First-principles data

1. zinc-blende GaAs, gallium–oxygen defect pair (Ga(As)–O(As)), most stable configuration of each charge state: HSE06 (remark: the spin is unsure; it may have changed its form) charge transition level ε(+1/0) relative to the VBM at +2% biaxial strain in the (001) plane, most favorable defect orientation 0.267 eV, thermodynamic transition level (+1/0) relative to the valence band maximum, uniaxial stress along [110] giving -1% strain, energetically preferred orientation 0.310 eV